DFT results

At the RPBE level, the trigonal Ga$_{2}$AlP$_{2}$As(11$\bar{2}$0) surface [P3m1] (film thickness 3.9 Å) shows an E$_{vac}$ − E$_{VBM}$ of 5.4 eV.